First-principles data

* Sn8CuAu (space group C222), -1% axial strain in the [100] direction: MACE-MPA-0 (machine-learned potential) energy relative to the unstrained cell 0.299 meV/atom, uniaxial stress, positive in tension -0.380 GPa